Calculated properties

HSE06 hybrid DFT gives substitutional sulfur next to substitutional beryllium (S_C–Be_C) in diamond (C) (charge -1, spin 1/2, about Cs symmetry, nucleus: Be with 3 C at 1.61 Å and 1 S at 1.76 Å, part of the defect, 1.76 Å from the atom with the most spin) a ⁹Be hyperfine eigenvalue with the smallest magnitude of 0.76 MHz, a principal ⁹Be hyperfine coupling of middle magnitude of 1.53 MHz and a principal ⁹Be hyperfine coupling largest in magnitude of 2.14 MHz.